orthorhombic CaTiO3 (No. 62)
functional: Boltzmann equation in r2SCAN
mean lattice thermal conductivity at 300 K by the Boltzmann equation in r2SCAN: 3.12 W/(m K)
lattice thermal conductivity in r2SCAN at 300 K in grains of 20 nm: 2.8 W/(m K)
measured: thermal conductivity 0.0473 W/(cm K) (317.8 K)

K2LiInAs2 (Cmce), temperature: 300
functional: Boltzmann equation in r2SCAN
mean lattice thermal conductivity at 300 K by the Boltzmann equation in r2SCAN: 1.75 W/(m K)
lattice thermal conductivity in its worst direction at 300 K by the Boltzmann equation in r2SCAN: 0.98 W/(m K)
ratio of the best direction's lattice thermal conductivity to the worst's at 300 K by the Boltzmann equation in r2SCAN: 2.20
mean width of the phonons, as a share of their frequency, in r2SCAN at 300 K: 1.8 %
share of the lattice thermal conductivity that is tunnelling between modes in r2SCAN at 300 K: 9 %